First-principles data

At the r²SCAN level, Cr segregated at the Σ5 (210)[001] symmetric tilt grain boundary in bcc Mo (one impurity atom per 0.89 nm²) (remark: only its sign was checked against measurements; the fracture surfaces are metastable) shows a ΔW_sep per solute atom (Rice-Wang), as-cleaved solute site, negative for embrittlement of -0.43 eV and a segregation-induced change in ideal work of fracture per unit area, solute staying at its as-cleaved site of -0.08 J m⁻².